Within HSE06 (relaxed in HSE06), Cl occupying the oxygen site in amorphous 2:1:2 In-Ga-Zn oxide (oxygen site, original nearest neighbors: Zn 2.01 Å, In 2.08 Å, In 2.19 Å, In 2.24 Å) (remark: a learned potential made the glass; not checked against measurements; one site in one model) is found to have a reaction energy for filling the oxygen vacancy with ½Cl₂ (charge state 0 → +1, Fermi level at the CBM, negative if favorable) of -1.27 eV and a reaction energy for filling the oxygen vacancy with ½Cl₂ (charge state +2 → +1, Fermi level at the CBM, negative if favorable) of -2.63 eV.
extra O atom at an interstitial site near the amorphous HfO₂/amorphous In₃GaZn₂O₈ interface (1.0 Å into the amorphous HfO2 from interface 1, bonded to 1 In + 2 O at charge +2, bonded to 1 Hf + 1 In + 1 Zn at charge -2) was studied in HSE06 (remark: one site in one model; a metastable level; the glass itself may hold the carrier; this method missed its lab check; includes rebonding), where its mass-weighted atomic displacement on charge capture or emission, ΔQ (0/-1) equals 11.0 amu^½ Å.
Within HSE06, a C_O center in HfO₂ (#29) (charge +1, spin 1/2, on the O site with 4 Hf at a mean 2.18 Å, about C1 symmetry, nucleus: Hf with 7 O at 2.04 to 2.25 Å, 4.52 Å from the atom with the most spin) (remark: the electron may be partly the host's own; the isotropic part lacks core polarization) is found to have an isotropic component of the ¹⁷⁷Hf hyperfine tensor of 12.6 MHz and a dipolar ¹⁷⁷Hf hyperfine coupling constant T (A∥ = a_iso + 2T) of 1.02 MHz.
the gas-phase dissociative ionization e⁻ + InMe(NH3) → In(NH3)⁺ + CH3 + 2 e⁻ was studied in B2GP-PLYP-D3(BJ)//ωB97X-D3(BJ) (remark: not checked against measurements), where its 0 K thermochemical threshold energy equals 7.09 eV.
Within transition-state theory on ωB97M-V//r²SCAN+rVV10 with a CCSD(T) cluster correction, the reaction O-H* + O-InMe2* → (O)2InMe* + CH4 (later ligand exchange; following O-H* + InMe3 → O-InMe2* + CH4; the grafted In is bonded to one O of the surface) on non-crystalline SiO₂ with 4.1 surface OH per nm² (1.45 nm² surface cell) (remark: r2SCAN+rVV10 missed its lab check on barriers; one patch of a glass that a learned potential made) is found to have a log10 k (k in s⁻¹) at 100 °C of -1.8, a log10 k (k in s⁻¹) at 200 °C of 1.2, a log10 k (k in s⁻¹) at 300 °C of 3.2 and a log10 k (k in s⁻¹) at 400 °C of 4.6.
Within PBEsol, a pseudomorphic Ti film on Ru(0001) (remark: the same calculation in r2SCAN+rVV10 missed its lab check on wetting) is found to have an energy per atom to add ML 1, referenced to strain-free bulk metal (negative if wetting) of -0.33 eV, a layer 2 addition energy per atom, relative to the equilibrium bulk metal of 0.08 eV, a layer 3 addition energy per atom, relative to the equilibrium bulk metal of 0.16 eV, a γ(1 ML/substrate) − γ(bare substrate), with μ_metal = E_bulk of -0.83 J m-2, a per-atom atomization energy of the first adsorbed monolayer, to free atoms and the bare substrate of 6.15 eV and an energy per atom for the first ML to go subsurface, under the outermost substrate layer of -0.32 eV.
SiCl3I adsorbed on Ru/Si-terminated CsCl-type RuSi(110) was studied in detailed balance with unit sticking on rev-vdW-DF2 (remark: this method missed its lab check on binding energies), where its log10 k_des (s⁻¹) at 200 °C equals 9.5, its log10 k_des (s⁻¹) at 300 °C equals 10.7 and its log10 k_des (s⁻¹) at 400 °C equals 11.5.
Within r²SCAN + Landauer transport, the fcc Rh(111) / one sheet of 2H-MoS2 / fcc Rh(111) junction (listed from the bottom up, matched at 4:3:4 surface cells, strained by up to 1.3%, each crystal's close-packed rows turned from the last one's by 30° then 30°, the two leads twinned, taking the sheet's zigzag rows) (remark: this method missed its lab check on sharp joins of pure metals; an idealized interface) is found to have an area-specific resistance of 1.82 fΩ m², a R̄ of 80.1 % and a specific Landauer conductance (per unit area) of 0.4395 ×10¹⁵ S/m².
the dissociative (e,2e) ionization of gas-phase BBr₃(CO) to CO⁺ and neutral BBr₃ was studied in r²SCAN-D4//ωB97X-D3(BJ) (remark: not checked against measurements), where its 0 K thermochemical threshold energy equals 14.10 eV.
Within r²SCAN on r²SCAN+rVV10 geometries, a Cl atom (bonded to Mo; one of 2 alike) of gaseous dichlorodioxomolybdenum (MoO2Cl2) (free gas-phase molecule) is found to have a Q_Bader of Cl (ground state) of -0.47 e and a Bader atomic charge q(Cl) in the core-hole final state, hole charge counted of 0.16 e.
Silver as a solute on the (100) face of Cu (#225) (stepped (9 1̄ 1) surface without reconstruction, 11.4 Å terraces, steps parallel to [011], one step-edge Cu replaced by Ag every 7.6 Å along the step) was studied in PBEsol (remark: converged only to about 0.04 eV), where its work-function shift Δφ with respect to the clean surface equals -0.03 eV.
a wurtzite ZnO (112̄0) slab model (space group P63mc, 10 cation layers, no substrate) (1 HF adsorbed on each surface per 29 Å² cell) was studied in r²SCAN+rVV10 (remark: not checked against measurements), where its mean QTAIM charge of the cations in cation plane 1 from the surface (top and bottom averaged) equals 1.29 e, its mean QTAIM charge of the cations in cation plane 2 from the surface (top and bottom averaged) equals 1.27 e, its mean QTAIM charge of the cations in cation plane 3 from the surface (top and bottom averaged) equals 1.27 e, its mean QTAIM charge of the cations in cation plane 4 from the surface (top and bottom averaged) equals 1.27 e and its mean QTAIM charge of the cations in cation plane 5 from the surface (top and bottom averaged) equals 1.27 e.
Within harmonic transition-state theory on r²SCAN+rVV10//rev-vdW-DF2, AlHCl₂* → AlCl₂* + H* on Ni(111) (remark: the same calculation in rev-vdW-DF2 missed its lab check on barriers; the saddle is mainly another motion than the bond's breaking) is found to have a base-10 logarithm of the forward reaction rate constant in s⁻¹ at 200 °C of 11.3, a base-10 logarithm of the forward reaction rate constant in s⁻¹ at 300 °C of 11.6, a base-10 logarithm of the forward reaction rate constant in s⁻¹ at 400 °C of 11.8, a common logarithm of the rate constant of the back reaction in s⁻¹ per site, at 300 °C and unit coverages of 5.6 and a log10 of the fraction of gas-phase collisions with the surface that lead to reaction at 300 °C of 0.0.
tetragonal (P42/nmc) Hf₀.₅Zr₀.₅O₂ doped with 6.25 at.% Ge (cation basis) (polar-phase (001) in-plane lattice, ε_∥ = +1%, this phase in its lowest-energy epitaxial orientation, single quasirandom Hf₁₅Zr₁₅Ge₂O₆₄ supercell) was studied in r2SCAN (remark: the same calculation in r2SCAN+rVV10 missed its lab check; the tetragonal cell is distorted, and is tetragonal only on average), where its relative energy with respect to the ferroelectric Pca2_1 film equals -0.7 meV per formula unit.
Within r²SCAN molecular dynamics, one impact of a neutral 5 eV Cl atom on (2×1)-reconstructed silicon (100) surface with one fluorine atom bonded to each dimer atom (incident along the normal, on a line that passes 1.31 Å from Si 2.5 Å below the top and 0.63 Å from Si 3.9 Å below the top, slab at 0 K) (remark: the total energy wasn't well conserved; one trajectory, not a mean) is found to have a peak recoil kinetic energy of any single Si atom in the slab of 0.47 eV and a peak recoil kinetic energy of any single F atom in the slab of 0.55 eV.
Within LAK on r²SCAN geometries, an In atom (bonded to 5 O at 2.10 to 2.14 Å) in low-density a-InGaZnO₄ (ρ = 4.75 g/cm³) (quenched sample no. 2, free of defects) (remark: such values missed their lab check, which had only other elements; a learned potential made the glass) is found to have a C_Q(¹¹⁵In) of 168 MHz.
Within PBE0-D3(BJ)//ωB97X-D3(BJ), the gas-phase dissociation PtHMe3 → PtMe3 + H (remark: not checked against measurements) is found to have a bond dissociation energy at 0 K of 2.24 eV.
the gas-phase reaction Hf(CH3)2Cp2 + Si(OH)2(OSiH3)2 → Hf(OSi(OH)(OSiH3)2)(CH3)2Cp + CpH (second reactant: a molecular model of a geminal silanol; surface modeled: silica) was studied in ωB97M-V//ωB97X-D3(BJ) (remark: not checked against measurements; part of the path wasn't followed, so the barrier may be higher), where its 298 K activation enthalpy for the singlet channel measured from the separated-reactant asymptote equals 54.3 kJ mol⁻¹.
Within DLPNO-CCSD(T)/CBS//B3LYP-D4 plus ωB97M-V/SMD solvation, the aqueous-phase attack of the OH⁻ ion that cleaves the Si–N bond of Si(NH₂)₂(OH)-NH₂ (a cluster representing silicon nitride) (plus 3 explicit H2O, etchant conc. 1 M, proceeding associatively) (remark: this method missed its lab check) is found to have a G(reactant complex) − G(separated reactants) at 25 °C of 6.2 kJ mol⁻¹, a Gibbs free energy difference ΔG at 25 °C of transition state 1 (Si-O formation accompanied by H transfer) with respect to the sum of the isolated reactants of 68.4 kJ mol⁻¹, a Gibbs energy change from the separated reactants to the first intermediate (adduct) at 25 °C of 30.2 kJ mol⁻¹, a ΔG‡(TS2, H transfer) measured from the separated reactants at 25 °C of 42.9 kJ mol⁻¹, a ΔG(IM2) relative to isolated reactants (adduct, T = 25 °C) of 18.0 kJ mol⁻¹ and a ΔG(separated reactants → Si-N cleavage TS3) at 25 °C of 20.4 kJ mol⁻¹.
Within PBEsol at r²SCAN's lattice, the Ge_Si-Hᵢ associate in 4H-CSi (4H polytype, charge +1, Cs symmetry, local vibrational mode: the 2nd highest of 2, a bend or wag of H across its bond to C) is found to have a wave number within the harmonic approximation of 906 cm-1.
the gas-phase silylation ScBr3 + SiH4 → Sc(SiH3)Br2 + HBr was studied in collision-limit rate theory on PW6B95-D3(BJ)//ωB97X-D3(BJ) (remark: not checked against measurements; no saddle was found, and the real rate may be far lower), where its log10 of an upper limit on the rate constant (cm³ molecule⁻¹ s⁻¹) at 100 °C in the high-pressure limit equals -39.1, its log10 of an upper limit on the rate constant (cm³ molecule⁻¹ s⁻¹) at 200 °C in the high-pressure limit equals -32.5, its log10 of an upper limit on the rate constant (cm³ molecule⁻¹ s⁻¹) at 300 °C in the high-pressure limit equals -28.2 and its log10 of an upper limit on the rate constant (cm³ molecule⁻¹ s⁻¹) at 400 °C in the high-pressure limit equals -25.1.
Within r²SCAN+rVV10, Zr adatom on free-standing 1H-phase MoS₂ monolayer with three missing S columns about a single ring (as adsorbed) is found to have a QTAIM charge of Zr of 1.35 e, a site-projected moment of Zr (Hirshfeld scheme) of 0.01 μB, a total spin moment M_tot of 0 μB, a shortest zirconium–molybdenum distance of 2.62 Å and a shortest zirconium–sulfur distance of 2.79 Å.
Within r²SCAN+rVV10, a Clᵢ center in As₂Se₃ (#12) is found to have a distance between Cl and its nearest neighbor Se in the +1 charge state of 2.33 Å and a distance between Cl and its nearest neighbor Se in the -1 charge state of 2.75 Å.
Within ωB97M-V//ωB97X-D3(BJ), Rh(CH₂CHCH₂)₃ + HCOOH → Rh(CH₂CHCH₂)₂(HCOO) + CH₃CHCH₂ (gas-phase protonolysis) is found to have a κ_Eckart (highest TS, 100 °C) of 3.4, a κ_Eckart (highest TS, 200 °C) of 2, a κ_Eckart (highest TS, 300 °C) of 1.6 and a κ_Eckart (highest TS, 400 °C) of 1.4.
Within B2GP-PLYP-D3(BJ)//ωB97X-D3(BJ), the gas-phase electron-impact dissociative ionization MoH(CO)₅ + e⁻ → H⁺ + Mo(CO)₅ + 2e⁻ (remark: not checked against measurements) is found to have a 0 K thermochemical threshold energy of 14.94 eV.
Within PBEsol (partly with r²SCAN force constants) + T-matrix and Boltzmann transport, a P_Sb center in AlSb (#216) (charge state q = 0) (remark: the same calculation in r2SCAN missed its lab check) is found to have a phonon thermal conductivity at 300 K and a defect density of 1 × 10¹⁷ cm⁻³ of 40.7 W/m-K, a 300 K lattice thermal conductivity at a defect density of 1E18 cm-3 of 40.3 W/m-K, a lattice thermal conductivity (LTC) with 1 × 10^19 defects/cm^3 at T = 300 K of 37.4 W/m-K, a κ_L at 300 K with 1 × 10²⁰ defects/cm³ of 25.7 W/m-K and a lattice thermal conductivity (LTC) with 1 × 10^21 defects/cm^3 at T = 300 K of 10.7 W/m-K.
the gas-phase reaction GeCpCl3 → GeCl3 + Cp was studied in a collision-limit estimate on PBE0-D3(BJ) (remark: not checked against measurements), where its maximum possible log10 k∞ at 200 °C, k∞ in s⁻¹ equals -6.9, its maximum possible log10 k∞ at 300 °C, k∞ in s⁻¹ equals -2.2 and its maximum possible log10 k∞ at 400 °C, k∞ in s⁻¹ equals 1.0.
Within RPBE//rev-vdW-DF2, the reaction CH* → C* + H* on Si-terminated HfSi(210) (axes b < c < a) (remark: not checked against measurements; the surface itself rearranges) is found to have a reaction energy E_rxn, non-interacting separate adsorbates of 1.26 eV.
A C atom (bonded to H, 2 C and Mg; one of 5 alike) of intact adsorbed MgCp2 on clean (111) surface of rhodium (at a coverage of 1.01/nm²) was studied in r²SCAN ΔSCF on r²SCAN+rVV10 geometries (remark: its lab check passed, but had no case like this; partly dissociated, with a bond stretched by over 18%; at best metastable, as a reacted form is lower; a charge-transfer final state, so the main line may lie higher), where its binding energy E_b of the carbon 1s level with respect to the Fermi energy after calibration to one experimental line equals 284.37 eV.
NH₂ on 1 ML fcc-site H preadsorbed on Ru(0001) (non-dissociative adsorption, θ = 0.99 nm⁻²) was studied in rev-vdW-DF2 (remark: not checked against measurements; at best metastable, as a reacted form is lower in r2SCAN+rVV10; a bond of the surface opens), where its E_ads (negative for stable adsorption) equals -2.18 eV.
Within RPA@PBEsol//r²SCAN+rVV10, SiH3(NMe2) adsorbed on Si0.5Ge0.5(100)-(2×1), with one H on each dimer atom (non-dissociative adsorption, θ = 0.82 nm⁻²) (remark: not checked against measurements; one random arrangement of the alloy) is found to have an E_ads (negative for stable adsorption) of -0.28 eV.
C54-TiSi₂(111), Si-terminated: cyclo[CH(SiH₂)CHCHCHCH]* → cyclo[CH(SiH)CHCHCHCH]* + H* was studied in r²SCAN+rVV10//rev-vdW-DF2 (remark: not checked against measurements), where its reaction energy E_rxn, non-interacting separate adsorbates equals -0.29 eV.